DFT results

LAK on r2SCAN geometries gives a Zn atom (bonded to 4 O; 2.44 Å from the defect) at an O vacancy (charge +2; the missing O was bonded to 1 In and 3 Zn; nearest metals In at 2.0 Å, Zn at 2.4 Å, Zn at 2.4 Å, Zn at 2.5 Å and Zn at 3.1 Å) in amorphous In-Ga-Zn oxide (In:Ga:Zn = 1:1:4) (remark: such values missed their lab check; a learned potential made the glass) a ⁶⁷Zn C_Q of 28.3 MHz.

DFT-r2SCAN predicts that a Zn atom (neighbours O at 1.97, 1.99, 2.04 and 2.11 Å; nearest metal In at 3.13 Å; 3.66 Å from the defect) at an O vacancy (charge +2; the missing O was bonded to 3 In; nearest metals In at 1.9 Å, In at 2.1 Å, In at 2.6 Å, Zn at 2.9 Å and Zn at 3.3 Å) in non-crystalline In-Zn oxide of metal composition In:Zn = 1:1 (remark: such values missed their lab check; a learned potential made the glass) has a ⁶⁷Zn C_Q of 17.9 MHz and a η_Q of 0.77.

DFT-r2SCAN predicts that a Zn atom (bonded to 4 O at 1.93 to 2.03 Å) in InGaZnO4 quenched into the amorphous state at 3 K ps⁻¹ (defect-free, quenched sample 2) (remark: such values missed their lab check; a learned potential made the glass) has a ⁶⁷Zn C_Q of 14.3 MHz and a η_Q of 0.63.

HSE06 on r2SCAN geometries gives a Zn atom (bonded to 5 O; to 4 O without the defect; 2.86 Å from the defect) at interstitial H (charge -1; as a hydroxyl; nearest metals Zn at 2.7 Å, In at 2.8 Å, In at 2.8 Å, In at 2.8 Å and Zn at 2.9 Å) in amorphous In-Ga-Zn oxide (In:Ga:Zn = 5:1:3) (remark: such values missed their lab check; a learned potential made the glass; it may ionize in a larger cell; metals trap two of the electrons, and in HSE06 such forms are almost never as stable as charge +1; includes a lasting rearrangement of the glass) a ⁶⁷Zn C_Q of -12.1 MHz.

HSE06 on r2SCAN geometries predicts that a Zn atom (bonded to 5 O at 1.99 to 2.24 Å) in amorphous In-Ga-Zn-O (In:Ga:Zn = 1:1:2) (defect-free, quenched sample 6) (remark: such values missed their lab check; a learned potential made the glass) has a ⁶⁷Zn C_Q of -19.2 MHz.

HSE06 on r2SCAN geometries predicts that a Zn atom (bonded to 4 O at 1.90 to 1.98 Å) in amorphous In-Zn oxide (In:Zn = 1:5) (defect-free, quenched sample 1) (remark: such values missed their lab check; a learned potential made the glass) has a ⁶⁷Zn C_Q of 17.4 MHz.

LAK on r2SCAN geometries gives a Zn atom (bonded to 5 O; 2.49 Å from the defect) at interstitial H (charge +1; as a hydroxyl; nearest metals Zn at 2.5 Å, In at 2.5 Å, In at 2.6 Å, Ga at 2.7 Å and In at 3.1 Å) in amorphous In-Ga-Zn-O (In:Ga:Zn = 2:1:1) (remark: such values missed their lab check; a learned potential made the glass) a ⁶⁷Zn C_Q of 14.0 MHz.

r2SCAN with semicore states predicts that a Zn atom (bonded to 3 O at 1.88 to 1.96 Å) in amorphous In-Ga-Zn-O (In:Ga:Zn = 1:2:1) (defect-free, quenched sample 3) (remark: such values missed their lab check; a learned potential made the glass) has a ⁶⁷Zn C_Q of 52.1 MHz.

LAK on r2SCAN geometries predicts that a Zn atom (bonded to 4 O; 3.30 Å from the defect) at interstitial H (charge -1; as H on metal; nearest metals Ga at 1.6 Å, Zn at 2.1 Å, In at 3.1 Å, Zn at 3.2 Å and In at 3.3 Å) in amorphous In-Ga-Zn-O (In:Ga:Zn = 3:1:2) (remark: such values missed their lab check; a learned potential made the glass; usually not the lowest form at this charge; includes a lasting rearrangement of the glass) has a ⁶⁷Zn C_Q of -7.5 MHz.

LAK on r2SCAN geometries predicts that a Zn atom (bonded to 4 O; 3.79 Å from the defect) at an O vacancy holding one H (charge -1; as H on metal; the missing O was bonded to 1 In, 1 Ga and 2 Zn; nearest metals Ga at 1.9 Å, Zn at 2.0 Å, Zn at 2.3 Å, In at 2.9 Å and Zn at 3.5 Å) in amorphous In-Ga-Zn oxide (In:Ga:Zn = 1:3:6) (remark: such values missed their lab check; a learned potential made the glass; it may ionize in a larger cell; metals trap two of the electrons, and in HSE06 such forms are almost never as stable as charge +1; the sign means little, as η is near 1) has a ⁶⁷Zn C_Q of -19.3 MHz.

DFT-r2SCAN predicts that a Zn atom (bonded to 4 O; 3.43 Å from the defect) at interstitial H (charge -1; as H on metal; nearest metals Zn at 1.8 Å, In at 1.8 Å, Ga at 2.6 Å, Zn at 2.9 Å and Zn at 3.0 Å) in amorphous In-Ga-Zn-O (In:Ga:Zn = 1:3:2) (remark: such values missed their lab check; a learned potential made the glass; usually not the lowest form at this charge) has a ⁶⁷Zn C_Q of 25.7 MHz and a η_Q of 0.74.

HSE06 on r2SCAN geometries predicts that a Zn atom (bonded to 4 O; 3.10 Å from the defect) at an O vacancy holding one H (charge +1; as H on metal; the missing O was bonded to 2 In and 2 Zn; nearest metals In at 2.1 Å, In at 2.3 Å, Zn at 2.5 Å, Zn at 3.1 Å and In at 3.7 Å) in amorphous In-Ga-Zn-O (In:Ga:Zn = 2:1:2) (remark: such values missed their lab check; a learned potential made the glass) has a ⁶⁷Zn C_Q of 26.6 MHz.

DFT-r2SCAN gives a Zn atom (bonded to 3 O and 2 H; to 4 O without the defect; 1.83 Å from the defect) at an O vacancy holding two H (charge 0; as two H on metals; the missing O was bonded to 1 In and 3 Zn; nearest metals Zn at 1.9 Å, Zn at 1.9 Å, In at 2.1 Å, Zn at 2.2 Å and In at 3.6 Å) in amorphous In-Ga-Zn-O (In:Ga:Zn = 5:1:6) (remark: such values missed their lab check; a learned potential made the glass) a ⁶⁷Zn C_Q of 25.1 MHz and a η_Q of 0.15.

LAK on r2SCAN geometries predicts that a Zn atom (bonded to 4 O at 1.96 to 2.07 Å) in non-crystalline In-Zn oxide of metal composition In:Zn = 1:3 (defect-free, quenched sample 4) (remark: such values missed their lab check; a learned potential made the glass) has a ⁶⁷Zn C_Q of 34.4 MHz.

LAK on r2SCAN geometries gives a Zn atom (bonded to 4 O at 1.91 to 2.31 Å) in amorphous In-Ga-Zn-O (In:Ga:Zn = 3:1:1) (defect-free, quenched sample 3) (remark: such values missed their lab check; a learned potential made the glass) a ⁶⁷Zn C_Q of 40.5 MHz.

DFT-r2SCAN predicts that a Zn atom (bonded to 4 O at 1.91 to 2.02 Å) (the higher in coupling of 2 such) in amorphous In-Zn oxide (In:Zn = 1:2) (defect-free, quenched sample 1) (remark: such values missed their lab check; a learned potential made the glass) has a ⁶⁷Zn C_Q of 30.5 MHz and a η_Q of 0.53.

DFT-r2SCAN predicts that a Zn atom (bonded to 4 O and 1 H; to 4 O without the defect; 1.79 Å from the defect) at interstitial H (charge -1; as H on metal; nearest metals Zn at 1.6 Å, Zn at 1.8 Å, Ga at 2.8 Å, Ga at 2.9 Å and Ga at 3.1 Å) in amorphous Ga-Zn oxide (Ga:Zn = 1:2) (remark: such values missed their lab check; a learned potential made the glass; usually not the lowest form at this charge) has a ⁶⁷Zn C_Q of 10.3 MHz and a η_Q of 0.35.

LAK on r2SCAN geometries predicts that a Zn atom (bonded to 4 O and 1 H; to 5 O without the defect; 2.01 Å from the defect) at an O vacancy holding one H (charge +1; as H on metal; the missing O was bonded to 1 In, 2 Ga and 1 Zn; nearest metals Ga at 1.8 Å, Zn at 2.0 Å, Ga at 2.3 Å, In at 2.6 Å and In at 3.3 Å) in amorphous In-Ga-Zn-O (In:Ga:Zn = 2:1:3) (remark: such values missed their lab check; a learned potential made the glass) has a ⁶⁷Zn C_Q of 16.6 MHz.

DFT-r2SCAN predicts that a Zn atom (bonded to 4 O; 2.85 Å from the defect) at interstitial H (charge -1; as H on metal; nearest metals In at 1.8 Å, Ga at 1.8 Å, Zn at 2.8 Å, Ga at 3.0 Å and In at 3.1 Å) in amorphous In-Ga-Zn-O (In:Ga:Zn = 2:3:1) (remark: such values missed their lab check; a learned potential made the glass; usually not the lowest form at this charge) has a ⁶⁷Zn C_Q of -27.1 MHz and a η_Q of 0.62.

r2SCAN with semicore states predicts that a Zn atom (bonded to 4 O at 1.91 to 2.08 Å) in non-crystalline In-Zn oxide of metal composition In:Zn = 2:1 (defect-free, quenched sample 2) (remark: such values missed their lab check; a learned potential made the glass; the sign means little, as η is near 1) has a ⁶⁷Zn C_Q of -16.8 MHz.

LAK on r2SCAN geometries gives a Zn atom (bonded to 4 O; 3.84 Å from the defect) at an O vacancy holding one H (charge -1; as H on metal; the missing O was bonded to 2 In and 2 Ga; nearest metals Ga at 2.0 Å, In at 2.1 Å, In at 2.2 Å, Ga at 2.2 Å and In at 3.5 Å) in amorphous In-Ga-Zn oxide (In:Ga:Zn = 3:2:1) (remark: such values missed their lab check; a learned potential made the glass; metals trap two of the electrons, and in HSE06 such forms are almost never as stable as charge +1) a ⁶⁷Zn C_Q of 23.1 MHz.

DFT-r2SCAN gives a Zn atom (bonded to 5 O; 3.77 Å from the defect) at interstitial H (charge -1; as a hydroxyl; nearest metals In at 2.5 Å, In at 2.7 Å, Ga at 2.8 Å, In at 2.8 Å and In at 2.9 Å) in amorphous In-Ga-Zn oxide (In:Ga:Zn = 2:2:1) (remark: such values missed their lab check; a learned potential made the glass; metals trap two of the electrons, and in HSE06 such forms are almost never as stable as charge +1) a ⁶⁷Zn C_Q of -29.7 MHz and a η_Q of 0.63.

LAK on r2SCAN geometries predicts that a Zn atom (bonded to 4 O at 1.96 to 2.03 Å) in amorphous In-Ga-Zn-O (In:Ga:Zn = 4:2:3) (defect-free, quenched sample 5) (remark: such values missed their lab check; a learned potential made the glass) has a ⁶⁷Zn C_Q of -13.1 MHz.

HSE06 on r2SCAN geometries gives a Zn atom (neighbours O at 1.97, 2.01 and 2.11 Å; H at 1.66 Å; nearest metal Zn at 2.64 Å; 1.66 Å from the defect) at interstitial H (charge -1; as H on metal; nearest metals Zn at 1.7 Å, Zn at 1.9 Å, Zn at 2.3 Å, Zn at 2.8 Å and Zn at 3.0 Å) in non-crystalline Ga-Zn oxide of metal composition Ga:Zn = 1:1 (remark: such values missed their lab check; a learned potential made the glass; usually not the lowest form at this charge; includes a lasting rearrangement of the glass) a ⁶⁷Zn C_Q of 33.9 MHz and a η_Q of 0.58.